single In atom on freestanding pristine monolayer ZrS2 in the 1T phase by r2SCAN+rVV10 (remark: this method missed its lab check; may not be converged) => energy of the transition state for crossing the sheet, with the free atom as zero 2.73 eV, formation energy of the pass-through transition state, referenced to bulk In 5.37 eV
α-quartz silicon(IV) oxide [P3_221], substitutional zinc on the silicon site (Zn_Si), charge -1, spin 1/2, about C2 symmetry, nucleus: O with 2 Si at 1.61 to 1.63 Å, 2.56 Å from the atom with the most spin, mean of 2 alike by PBEsol on HSE06 geometries => isotropic ¹⁷O hyperfine constant A_iso 0.22 MHz, uniaxial hyperfine constant b of the oxygen-17 nucleus (A∥ = a + 2b) -1.56 MHz, oxygen-17 quadrupole coupling constant (QCC) -4.74 MHz, atomic spin population (Voronoi partitioning) 0.009 electrons
OSG network (SiCOH) of composition Si22C22O33H66 with as many CH3 groups as silicon atoms, one triplet O2 molecule, at the minimum-energy site of one simulation cell, centre 2.47 Å from the closest atom of the guest-free glass, closest contact O···H = 2.75 Å by r2SCAN+rVV10 (remark: not checked against measurements; the glass is a bond-switching model; the search can miss sites where the gas takes an electron or reacts) => dissolution energy (referenced to the free gas, negative if favorable) -0.23 eV, change in zero-point energy on dissolution 0.02 eV
aqueous [Pt(OH)(H2O)3]⁺, square planar, singlet by B3LYP-D4/C-PCM with no outer waters => Pt–OH bond length 1.974 Å, shortest platinum–water bond length 2.048 Å, Pt–H2O bond length (max) 2.109 Å
the reaction HI* + O* → OH* + I* on W(110) by RPBE//rev-vdW-DF2 => ΔE‡ from the separately adsorbed reactants 0.26 eV
the gas-phase dissociative ionization e⁻ + SnCl4(PMe3) → SnCl3(PMe3) + Cl⁺ + 2 e⁻ by B2GP-PLYP-D3(BJ)//ωB97X-D3(BJ) (remark: not checked against measurements) => thermochemical threshold at 0 K 16.20 eV
La2Zn17 [R-3m], crystal structure from r2SCAN by r2SCAN+SOC + Boltzmann transport with a constant mean free path (remark: not checked against measurements) => [ρ(B) − ρ(0)]/ρ(0) (orbital, B ⊥ J, mean of three axes, Bλ = 100 T nm) 4.0 %, [ρ(B) − ρ(0)]/ρ(0) (orbital, B ⊥ J, mean of three axes, Bλ = 1000 T nm) 100 %, longitudinal orbital magnetoresistance Δρ/ρ at Bℓ = 100 T nm, averaged over three axes 2.1 %, longitudinal orbital magnetoresistance Δρ/ρ at Bℓ = 1000 T nm, averaged over three axes 28 %
clean (100) facet of TiN, ordered monolayer of the phosphonic acid C8H19O3P (R-PO(OH)2 → RPO3H* + ½ H2, R = octyl), 4.48 × 10¹⁴ molecules/cm², 2 per cell by BEEF-vdW on rev-vdW-DF2 geometries (remark: this kind of calculation missed its lab check; such changes were mostly too negative) => coating-induced work function change 0.51 eV
gas-phase protolysis Rh(C2H4)2Cp + HCl → Rh(C2H4)2Cl + CpH by r2SCAN-D4//ωB97X-D3(BJ) (remark: the same calculation in ωB97M-V missed its lab check on transition metals' reaction enthalpies) => ΔH_rxn at 298 K 86.4 kJ/mol
gaseous P(OEt), name: ethoxophosphorus by B2GP-PLYP-D3(BJ)//ωB97X-D3(BJ) (remark: the singlet is spin-contaminated, so the true gap is probably about twice this) => Eel(S = 0) − Eel(S = 1) 0.29 eV
Ge-Si bond oxidation in an aqueous medium with H2O2 as the oxidizing agent (SiGe represented by a Ge(SiH3)2(OH)-SiH3 cluster), 1 M etchant, +3 explicit H2O, multi-step oxidation by LC-ωPBE-D3(BJ)/SMD//B3LYP-D4 (remark: this method missed its lab check) => G(product complex) − G(separated reactants) at 25 °C -416.5 kJ/mol
a free-standing (110) film of 4 cation layers cut from rutile (P42/mnm) TiO2, 2×1 cell, with 2 H2O taken up on each face per 38 Å² cell by r2SCAN+rVV10 (remark: the same calculation in HSE06 missed its lab check; sensitive to the arrangement of H; the k-mesh can miss a band edge) => bulk-referenced ionization potential (average of the two surfaces) 6.18 eV
the aqueous equilibrium [Bi(H2O)8]³⁺ + C2H3N3 ⇌ [Bi(C2H3N3)(H2O)7]³⁺ + H2O, ligand, in any protonation state: 1,2,4-triazole by ωB97M-V/SMD//B3LYP-D4 with 12 explicit outer waters (remark: this method missed its lab check; the method's mean absolute error on like measurements is 1.8 log units) => log10 of the stability constant at 25 °C 1.2, ΔG°_rxn(25 °C) -7.0 kJ/mol
antipolar orthorhombic (Pbca) ZrO2 with Ge on 6.25% of the cation sites and uncompensated vacancies on 3.12% of the O sites, stress-free, one quasi-random Zr30Ge2O62 cell by HSE06 on r2SCAN+rVV10 geometries (remark: not checked against measurements) => energy of the highest filled state with respect to the polar Pca2_1 phase's, with the anions as the alignment reference -0.03 eV, lowest unoccupied level relative to that of the polar Pca21 phase, aligned at the anions -0.02 eV
bare (110) face of RuAl, Co atom (in C10H9Co2O4; bonded to 4 C and Co, and to 2 Al and 2 Ru of the surface) of reacted dicobalt hexacarbonyl tert-butylacetylene (split into C10H9Co2O4 (on Al and Ru), 2 × CO (on Ru) and H (on Ru)), surface concentration Γ = 1.00 nm⁻² by r2SCAN ΔSCF on r2SCAN+rVV10 geometries (remark: its lab check passed, but had no case like this; its calibration, in a metal, may not carry over; other products may be lower; less sure for a transition metal in a compound) => binding energy of the Co 2p3/2 photoemission line (zero at the Fermi level, calibrated using one measured line) 778.99 eV
aqueous conversion of [Ba(C2H4NO2)(H2O)8]⁺ (distorted tricapped trigonal prismatic, singlet, ligand bound by 1 carboxyl O) to [Ba(C2H4NO2)(H2O)9]⁺ (bicapped square antiprismatic, singlet, ligand bound by 1 carboxyl O), balanced by liquid water; ligand, in any protonation state: glycinate by r2SCAN-D4/SMD//B3LYP-D4 with no outer waters (remark: not checked against measurements) => ΔG°(25 °C) 26.7 kJ/mol
a 4-layer stack of InSe in AbbA BccB AbbA BccB stacking, sites lettered from the bottom, anions in capitals, in an applied vertical field D/ε0, positive upward, atoms held fixed, steps are vacuum above minus below, without the applied field's own drop by rev-vdW-DF2 (remark: not checked against measurements) => potential step ΔV under a vertical field of -2 V/nm -6021.0 mV, potential step ΔV under a vertical field of -1 V/nm -3009.8 mV, potential step ΔV under a vertical field of -0.4 V/nm -1208.8 mV, potential step ΔV under a vertical field of 0 V/nm -7.7 mV, potential step ΔV under a vertical field of 0.4 V/nm 1193.4 mV, potential step ΔV under a vertical field of 1 V/nm 2995.8 mV
tetragonal PbTiO3 [P4mm], interstitial Mo, in the growth that favours it most, with chemical potentials relative to the elements of -1.07 eV for Mo by r2SCAN with HSE06 band edges (remark: a lower state may be missing; not checked against measurements) => formation energy (charge +3, Fermi level at VBM) -0.86 eV, formation energy (charge +2, Fermi level at VBM) 0.65 eV
baddeleyite-type hafnium(IV) oxide, substitutional hydrogen on the oxygen site (H_O), O_3c site, off-site H, defect charge -1, N_def = 1×10²⁰ cm⁻³, scattering by carriers omitted, directional average by PBEsol (partly with r2SCAN force constants) + T-matrix and Boltzmann transport (remark: the same calculation in r2SCAN missed its lab check on dopants that give free carriers; the defect's scattering is probably a little low; the change in the bonds probably reaches beyond the atoms calculated; the host's anharmonic force constants fit less well than usual; rough, as an atom is too loosely held to be harmonic) => kL (T = 200 K) 14.7 W/(m·K), kL (T = 400 K) 7.87 W/(m·K), kL (T = 600 K) 5.59 W/(m·K)
an extra Bi atom in organosilicate glass (SiCOH) with two methyl groups to three Si, charge +1, Fermi level at mid-gap, mean over cells' lowest sites by r2SCAN+rVV10 on r2SCAN geometries (remark: not checked against measurements; the glass is a bond-switching model) => E_sol vs. bulk Bi 2.59 eV, solution energy relative to an isolated Bi atom 0.05 eV
the gas-phase reaction SiH2I2 → SiI2 + H2 by rev-vdW-DF2//PBE0-D3(BJ) (remark: the same calculation in ωB97M-V missed its lab check on main-group barriers) => ΔH‡(298 K), single step 230.7 kJ/mol
amorphous InZnO_x (In/Zn = 1/5), O atom (bonded to 1 In and 3 Zn; 3.86 Å from the defect) at an O vacancy holding two H (charge +2; as one H on metal and a hydroxyl; the missing O was bonded to 3 In; nearest metals In at 2.1 Å, In at 2.2 Å, In at 2.9 Å, Zn at 3.5 Å and In at 3.6 Å) by r2SCAN (remark: not checked against measurements; a learned potential made the glass; without the cell's charged background, about 0.2 eV higher per unit of positive charge; with the core hole its sign may differ) => initial-state ΔBE(O 1s) vs. the O mean in the defect-free film -0.01 eV, initial-state O 1s core-level binding energy shift relative to the same atom in the defect-free structure -0.04 eV
C6H6_ad + O_ad → cyclo[CCHCHCHCHCH]_ad + OH_ad on Rh(111) by optB88-vdW//rev-vdW-DF2 (remark: the same calculation in rev-vdW-DF2 missed its lab check) => ΔE‡ from the separately adsorbed reactants 1.80 eV
GeSi3 [P-4m2], substitutional chromium on the silicon site (Cr_Si), chemically ordered alloy, 2g lattice site, coordination shell of 2 Si and 2 Ge with mean radius 2.38 Å by DD-RSH-CAM (remark: this method missed its lab check) => maximum stable charge state, q_max 0.00 e, q_min (lowest stable charge state) -1 e